Computed values

Within r²SCAN, MoCu5 (P-62m) (remark: doubtful: it includes the strain energy of another functional's geometry) is found to have a formation energy of 0.24 eV per atom. trigonal Fe3CoPdMn (P3m1) was studied in PET-OMat-S (machine-learned potential), where its formation energy equals 0.07 eV per atom. Within SCAN+rVV10, orthorhombic LuRu2BP (Cmcm) is found to have a formation energy of -0.74 eV per atom. Within HSE, monoclinic Li3NbS2Se2 (Cc) (Cc order with 53% unlike pairs) is found to have a formation energy of -1.21 eV per atom. cubic ScAgCd2 (Fm-3m) was studied in WC, where its formation energy equals -0.25 eV per atom. Within GGA-PBEsol, cubic LaGa (Pm-3m) is found to have a formation energy of -0.57 eV per atom. monoclinic MnPt2Co3 (C2/m) was studied in HSE (remark: doubtful: it includes the strain energy of another functional's geometry), where its formation energy equals -0.33 eV per atom. orthorhombic TaRu2Co (Pmm2) was studied in r²SCAN, where its formation energy equals -0.15 eV per atom. Within PET-OMat-S (machine-learned potential), monoclinic ordered FeCu2Al2.5In1.5 (C2) is found to have a formation energy of -0.04 eV per atom. Within LDA, cubic PuGe3 (Pm-3m) (remark: not the ground state) is found to have a formation energy of -0.49 eV per atom. Within N12, tetragonal ordered NbW0.8Mo0.2 (P4/mmm) is found to have a formation energy of -0.05 eV per atom. Within r²SCAN, trigonal TiPt2Se3Te3 (P31m) (remark: doubtful: it includes the strain energy of another functional's geometry) is found to have a formation energy of -0.58 eV per atom. Within GGA-PBEsol, WRh (Amm2) is found to have a formation energy of -0.07 eV per atom. Within MACE-MPA-0 (machine-learned potential), rhombohedral In2Al5P5Sb2 (R3m) is found to have a formation energy of -0.32 eV per atom. Within PBEsol+D3(BJ), monoclinic CsKLaBiTe4 (P2/m) (remark: doubtful: it includes the strain energy of another functional's geometry) is found to have a formation energy of -1.02 eV per atom. Within r²SCAN, monoclinic ordered KPt2Se0.5S2.5 (Cm) is found to have a formation energy of -0.81 eV per atom. Within SevenNet-l3i5 (machine-learned potential), tetragonal Fe4CoAl5 (P4/mmm) is found to have a formation energy of -0.44 eV per atom. Mg2PbZnSe4 (Pm) was studied in SCAN, where its formation energy equals -0.94 eV per atom. Within MACE-MPA-0 (machine-learned potential), Ni3Fe4 (I4/mmm) is found to have a formation energy of 0.03 eV per atom. Within GGA-PBEsol, monoclinic Ni3In2Te2 (C2/m) is found to have a formation energy of -0.23 eV per atom. NbTi2Si3C6 (P3m1) was studied in PET-OMat-S (machine-learned potential), where its formation energy equals -0.01 eV per atom. Within GGA-PBEsol, tetragonal Ba4CuAgSc2O8 (I4/mmm) is found to have a formation energy of -2.00 eV per atom. Within LDA, Pt3Au8 (C2/m) (remark: doubtful: it includes the strain energy of another functional's geometry) is found to have a formation energy of 0.06 eV per atom. Within r²SCAN, monoclinic SnPd2SeS2 (C2/m) is found to have a formation energy of -0.40 eV per atom. tetragonal CoPdSi2 (P4mm) was studied in RPA@r²SCAN, where its formation energy equals -0.33 eV per atom. monoclinic ZrPtSi3 (P2/m) was studied in vdW-DF-cx (remark: doubtful: it includes the strain energy of another functional's geometry), where its formation energy equals -0.64 eV per atom. tetragonal FePt3Mg2 (P4/mmm) was studied in SOGGA, where its formation energy equals -0.48 eV per atom. ZrSi6C3Ge4 (Cm) was studied in GGA-PBEsol, where its formation energy equals 0.02 eV per atom. Within GGA-PBEsol, orthorhombic PtAg (Pmmn) is found to have a formation energy of 0.00 eV per atom. YScN2 (C2) was studied in WC (remark: doubtful: it includes the strain energy of another functional's geometry), where its formation energy equals -1.94 eV per atom. Within RPA@r²SCAN, cubic Ca2ZnSi (Fm-3m) (remark: doubtful: it includes the strain energy of another functional's geometry) is found to have a formation energy of -0.31 eV per atom. Within LDA, orthorhombic ZnHg2SSe2 (Cmc2_1) (remark: doubtful: it includes the strain energy of another functional's geometry) is found to have a formation energy of -0.40 eV per atom.